Simulation summary

When Sc4Ni3In (R-3m) is calculated with PET-OMat-S (machine-learned potential), the min. optical phonon freq. at Γ (imag. as negative) is 37.24 cm-1.
When CoSiTa (F-43m) is calculated with PET-OMat-S (machine-learned potential), the min. optical phonon freq. at Γ (imag. as negative) is 254.3 cm-1.
When PrRbS2 (R-3m) is calculated with PBEsol, the lattice constant a is 4.149 Å, the unit-cell edge length c is 22.67 Å, the volumetric mass density is 4.281 g/cm^3 and the average nearest-neighbor distance is 2.942 Å. In experiments on it, a = 4.222, c = 22.87 Å (α-NaFeO2 type, X-ray diffraction).
We ran r2SCAN on full-Heusler AlCo2Fe (under biaxial strain of +0.8% in the (110) plane) and found that its mean atomic volume is 11.5 Å3/atom.
We ran LDA on ordered Be3Cd0.5Hg0.5S4 (F-43m) and found that its calculated min. direct gap is 2.525 eV.
We ran MACE-MPA-0 (machine-learned potential) on C2CoHf (P4/nmm) and found that its G_VRH is 66.63 GPa, its aggregate Young's modulus Y (VRH) is 183.6 GPa, its elastic tensor component C11 is 386.6 GPa, its elastic tensor component C12 is 197.4 GPa, its elastic tensor component C13 is 150.7 GPa and its elastic tensor component C33 is 481.4 GPa.
When Cl2H8HgN4 (C2/m) is calculated with DD-r²SCANH, the calculated band gap Eg is 5.86 eV.
When ordered In0.75Ga0.25P0.75Sb0.25 (Cm) is calculated with PBEsol, the Debye temperature ΘD from the average sound velocity is 273.8 K.